Calculated properties

At the r2SCAN+SOC level, a neutral Pt-on-Y antisite in Y2Pt3AlSi4 (space group P-4m2) (30-atom cell, from the pure elements) (remark: doubtful: it includes the strain energy of another functional's geometry) shows a defect formation energy of 3.52 eV.